HSE06-D3(BJ) on r2SCAN+rVV10 geometries predicts that a bilayer of α-In2Se3-type In2S3 (fourfold side down) on α-In2Se3-type In2S3 (fourfold side up) in AcBbA AbBcA stacking (biaxial strain of -4%, stacking sequence read from the bottom up, capital letters denote anions) (remark: not checked against measurements; a layer's own planes slip at some shifts, so it may keep its form only by symmetry; sensitive to the layer spacing, which this method didn't relax) has a ΔE relative to AcBbA BcCaB stacking of 108.88 meV per unit cell.

rev-vdW-DF2 gives a bilayer of α-In2Se3-type In2Te3 (fourfold side down) on α-In2Se3-type In2Te3 (fourfold side up) in AcBbA AbBcA stacking (stacking written from the bottom layer up, anion sites capitalized) (remark: not checked against measurements; a layer's own planes slip at some shifts, so it may keep its form only by symmetry; sensitive to the choice of valence shells) a ΔE relative to AcBbA BcCaB stacking of 112.22 meV per unit cell and a spacing of the atomic planes bounding the van der Waals gap of 4.153 Å.